amorphous oxide with a metal composition of In:Ga:Zn = 3:1:1, O atom (bonded to 2 In and 1 Ga; 3.98 Å from the defect) at interstitial H (charge -1; as H on metal; nearest metals Zn at 1.7 Å, In at 1.9 Å, In at 3.0 Å, In at 3.3 Å and Ga at 3.4 Å); r2SCAN (remark: such values missed their lab check; a learned potential made the glass; usually not the lowest form at this charge); ¹⁷O QCC (C_Q) 4.96 MHz; electric-field-gradient (EFG) asymmetry η 0.82
TiF4 adsorbed on Si0.5Ge0.5(100)-(2×1), with one H on each dimer atom, coverage 0.82 per nm², intact; ωB97M-V//r2SCAN+rVV10 (remark: not checked against measurements; one random arrangement of the alloy); E_ads (negative for stable adsorption) -0.37 eV
low-density a-InGaZnO4 model with ρ = 5.24 g·cm⁻³, O atom (bonded to 2 In and 1 Zn; to 3 In and 1 Zn without the defect; 2.11 Å from the defect) at an O vacancy holding one H (charge +1; as H on metal; the missing O was bonded to 2 In and 2 Zn; nearest metals Zn at 1.7 Å, In at 2.3 Å, Zn at 2.4 Å, In at 2.8 Å and Zn at 4.3 Å); r2SCAN (remark: not checked against measurements; a learned potential made the glass; includes a lasting rearrangement of the glass; without the cell's charged background, about 0.2 eV higher per unit of positive charge; with the core hole its sign may differ); initial-state oxygen 1s core-electron binding energy minus its mean value in the film without defects -0.07 eV; O 1s binding energy shift without final-state effects, relative to the same atom in the absence of the defect -0.59 eV
surface-hydroxylated m-HfO2(-111) (2.3 OH_t and 2.3 OH_br per nm²), surface Hf atom (bonded to 6 O, and to O of the adsorbate; 1.8 Å below the adsorbate-free surface's top heavy atom; one of 2 alike) beside reacted HCOOH (split into CHO2 (on Hf) and H (on O)), coverage 0.76 × 10¹⁴ cm⁻²; r2SCAN ΔSCF on r2SCAN+rVV10 geometries (remark: its lab check passed, but had no case like this; its calibration, in a metal, may not carry over; other products may be lower; less sure for a transition metal in a compound); Hf 4f7/2 core-level binding energy (CLBE, from the surface's pre-adsorption vacuum level, aligned to one measured peak) 21.49 eV
amorphous In-Ga-Zn oxide (In:Ga:Zn = 5:1:3), Ga atom (neighbours O at 1.93, 1.93, 1.99 and 2.03 Å; H at 1.66 Å; nearest metal Zn at 3.12 Å; 1.66 Å from the defect) at an O vacancy holding two H (charge 0; as two H on metals; the missing O was bonded to 3 In and 1 Ga; nearest metals Ga at 1.9 Å, In at 2.3 Å, In at 2.3 Å, In at 2.4 Å and In at 3.5 Å); r2SCAN (remark: such values missed their lab check; a learned potential made the glass); NQCC C_Q for Ga-71 -16.3 MHz; electric-field-gradient (EFG) asymmetry η 0.66
O interstitial in amorphous In-Ga-Zn-O (In:Ga:Zn = 1:3:2), at a site where it rests at charge 0 as a peroxide ion, with O bonded to Ga at 1.87 Å, Zn at 2.05 Å, and O bonded to Zn at 2.07 Å, In at 2.14 Å, Fermi level at the conduction band minimum, against ½O2; DD-PBE0 (remark: a learned potential made the glass; not checked against measurements, and a related check on crystals missed; a single hole may be bound too weakly; one site in one model; a lower form of another sort isn't counted); defect formation energy E^f[X^q] for q = -1 0.03 eV
O vacancy with extra H and F, near the a-Al2O3/a-InGaZnO4 interface, depth in a-InGaZnO4 = 0.2 Å, relative to interface 1; HISS (remark: one site in one model; not checked against measurements); binding energy (positive if bound) relative to a free H atom and a free F atom (Fermi level at the CBM of amorphous InGaZnO4) 7.56 eV
B20 RuSi, point defect Mo_{i}; HSE06 (remark: an unsure finite-size correction; a lower state may be missing; spin-orbit coupling matters here, and is left out; less sure for a partly filled d or f shell; a level near a band edge may be too shallow; a charge may not be stable; this method missed its lab check); trap level Et − Ev (3+/2+) 0.03 eV; trap depth Ec − Et (3+/2+) 0.73 eV